Computed values

Within r2SCAN, orthorhombic Ba2SrSn3O9 in No. 65 is found to have an electron effective mass m* of 0.20 mₑ. Within SCAN, rhombohedral Sc4GaN5 in No. 166 is found to have an electron effective mass m* of 0.34 mₑ. Within r2SCAN, a freestanding sheet of W2Mo2Se3STe4 (biaxial in-plane strain ε = +1%) is found to have an electron effective mass m* of 0.44 mₑ. Ga3Al2As5 in Imm2 was studied in PBEsol, where its electron effective mass m* equals 0.06 mₑ. Within PBEsol, MgCd2ZnS4 in Pm (+1.2% biaxial strain in the (001) plane) is found to have an electron effective mass m* of 0.17 mₑ. cubic RbCdF3 in No. 221 (biaxial ε∥ = -0.75%, (110) plane) was studied in PBE, where its electron effective mass m* equals 0.43 mₑ. SnGe3Se2S2 in Pm was studied in GLLB-SC, where its electron effective mass m* equals 0.25 mₑ. Within PBE+D3(BJ), cubic CsSnBr3 (+2% [110] uniaxial strain, lateral dimensions fixed) is found to have an electron effective mass m* of 0.13 mₑ.